DFT results

When a surface Ru atom (bonded to 6 Al and 4 Ru, and to N and Hf of the adsorbate; 0.2 Å above the adsorbate-free surface's top heavy atom) beside intact adsorbed HfCp(NMe2)3 on bare RuAl(110) (coverage 1.00 per nm²) is calculated with r²SCAN+rVV10 (remark: partly dissociated, with a bond stretched by over 18%; at best metastable, as a reacted form is lower), the minimum Ru–Al bond length is 2.55 Å, the d_max(Ru–Al) is 2.71 Å, the shortest Ru–Ru bond is 2.88 Å, the longest Ru–Ru bond length is 3.13 Å, the substrate–adsorbate bond distance d(Ru–N) is 2.22 Å and the substrate–adsorbate bond distance d(Ru–Hf) is 2.86 Å.